DFT results

barium zinc niobate (Ba3ZnNb2O9) (P-3m1) was studied in r²SCAN, where its volumetric mass density equals 6.50 g/cc, its energy above the convex hull of competing phases equals -24 meV/atom and its cohesive energy per atom equals 6.08 eV/atom. In the lab, it shows a density of 6.511 g/cm³ (1:2 ordered hexagonal perovskite, theoretical density from lattice parameters).
Within r²SCAN, BeZn3O4 (I-42m) is found to have a volumetric mass density of 5.40 g/cc, an energy above the convex hull of competing phases of 39 meV/atom and a cohesive energy per atom of 4.35 eV/atom.
LiY4Al3 (I4/mmm) was studied in r²SCAN, where its volumetric mass density equals 3.86 g/cc, its energy above the convex hull of competing phases equals -3 meV/atom, its cohesive energy per atom equals 3.98 eV/atom and its Fermi-level density of states equals 0.42 per eV per atom.
TiMgLi2O4 (C2) was studied in r²SCAN, where its volumetric mass density equals 3.50 g/cc, its energy above the convex hull of competing phases equals 27 meV/atom and its cohesive energy per atom equals 5.48 eV/atom.
TmCrO4 (I41/amd) was studied in r²SCAN+U, where its volumetric mass density equals 6.24 g/cc and its energy above the convex hull of competing phases equals -9 meV/atom.
CuCaSb (P6_3/mmc) was studied in r²SCAN, where its volumetric mass density equals 5.35 g/cc, its energy above the convex hull of competing phases equals -63 meV/atom, its cohesive energy per atom equals 3.63 eV/atom and its Fermi-level density of states equals 0.02 per eV per atom.
ullmannite-type NiSbSe was studied in r²SCAN, where its volumetric mass density equals 7.59 g/cc, its energy above the convex hull of competing phases equals -15 meV/atom, its cohesive energy per atom equals 3.55 eV/atom and its Fermi-level density of states equals 0.46 per eV per atom.
Within r²SCAN, Ir2Sc3 (I4/mmm) is found to have a volumetric mass density of 9.10 g/cc, an energy above the convex hull of competing phases of 54 meV/atom, a cohesive energy per atom of 6.17 eV/atom and a Fermi-level density of states of 0.49 per eV per atom.
HgY3C (Imma) was studied in r²SCAN, where its volumetric mass density equals 6.84 g/cc, its energy above the convex hull of competing phases equals -55 meV/atom, its cohesive energy per atom equals 4.65 eV/atom and its Fermi-level density of states equals 0.69 per eV per atom.
PrKTe4 (P4/nbm) was studied in r²SCAN, where its volumetric mass density equals 5.30 g/cc and its energy above the convex hull of competing phases equals -3 meV/atom.
Within r²SCAN, Ti2LiN (P6_3/mmc) is found to have a volumetric mass density of 3.34 g/cc, an energy above the convex hull of competing phases of 204 meV/atom and a Fermi-level density of states of 0.27 per eV per atom.
Within r²SCAN+rVV10, CaBi4O9 (Cmc21) is found to have a volumetric mass density of 8.52 g/cc, an energy above the convex hull of competing phases of -2 meV/atom and a cohesive energy per atom of 4.22 eV/atom.
Within GGA-PBEsol, AlGa2InO6 (Pna2_1) is found to have a volumetric mass density of 5.81 g/cc and an energy above the convex hull of competing phases of 34 meV/atom.
HP-SnPdLa was studied in r²SCAN, where its volumetric mass density equals 8.38 g/cc, its energy above the convex hull of competing phases equals -45 meV/atom, its cohesive energy per atom equals 4.75 eV/atom and its Fermi-level density of states equals 0.24 per eV per atom.
Within r²SCAN+U, V4LiO10 (Pm) is found to have a volumetric mass density of 3.32 g/cc and an energy above the convex hull of competing phases of 34 meV/atom.
TiSe5 (Cmcm) was studied in vdW-DF3-opt2, where its volumetric mass density equals 5.11 g/cc, its energy above the convex hull of competing phases equals -12 meV/atom and its Fermi-level density of states equals 0.01 per eV per atom.